DFT results

1. MgNi2F6 [P-31m], (10-11) surface: r²SCAN+U+rVV10 surface energy σ 0.87 J m-2
2. ErCo3Si2 [P6_3/mmc]: r2SCAN (remark: 4f moments left out) net magnetic moment μ 0.00 μB/atom
3. (010)-oriented Ba2Nb2O7 surface [Cmc2_1]: PBEsol ionization energy 6.94 eV
4. Cd17Te2 [P321]: a learned potential, on slabs that it relaxed and DFT didn't area-weighted surface energy of the Wulff shape (MLIP-relaxed slabs, no DFT relaxation) 0.38 J m-2, fractional contribution of the dominant facet family to the Wulff surface area, using MLFF-relaxed rather than DFT-relaxed slabs 55 %, flatness of the equilibrium crystal shape from slabs relaxed with a machine-learning potential rather than DFT 2.59, elongation of the equilibrium crystal shape from slabs relaxed with a machine-learned potential rather than DFT 1, Wulff particle sphericity Ψ (surface slabs relaxed by a machine-learning force field, not DFT) 0.78
5. (101)-oriented Be2SiC2 surface [P4_2/nmc]: r2SCAN surface energy σ 1.89 J m-2
6. Si-wadeite (potassium tetrasilicate): HSEsol computed lowest direct bandgap 6.99 eV, ρ_calc 3.13 g cm⁻³, decomposition energy (negative if stable) -11 meV atom⁻¹ [experiment: K2Si4O9 (phase not stated): density = 2.335 g/cm³]
7. (110)-oriented Ba4BiSe3 surface [Pm-3m]: r²SCAN+rVV10 E_vac − E_F 3.55 eV
8. CsY30N30 [C2/m]: r²SCAN+rVV10 ρ_calc 5.82 g cm⁻³, decomposition energy (negative if stable) 88 meV atom⁻¹, cohesion energy 6.42 eV/atom, DOS(E_F) 0.06 per eV per atom
9. Zn2Ti4N3 [P-3m1]: r2SCAN bulk modulus B_0 173 GPa
10. thorium diphosphate [P-1]: r2SCAN self-trapping energy E_ST for electrons 1.32 eV, energy of the self-trapped electron level below the conduction band edge 2.66 eV, energy level below the CBM of an electron self-trapped on Th 2.66 eV
11. Hg(HF)(OH)F [P21]: r²SCAN+rVV10 rigidity modulus 9 GPa, Young's modulus of elasticity 26 GPa
12. Tl7Sc9O24 [R-3]: r2SCAN formation energy -2.46 eV/atom
13. Li5Ni2Co3O10 [P-1]: r²SCAN+U formation energy -1.59 eV/atom
14. (021)-oriented CsIn3Br6 surface [Pnnm]: r²SCAN+rVV10 (remark: perhaps lowered by a distortion) surface energy σ 0.17 J m-2
15. PbFCl-type neodymium oxide chloride, face: (0 0 1): r²SCAN+rVV10 area fraction of {001} facets in the Wulff shape 47 %
16. Cs3CaMgZnAs3 [Aem2], (100) surface: r²SCAN+rVV10 ionization potential (semilocal DFT) 1.59 eV, electron affinity (semilocal DFT) 0.31 eV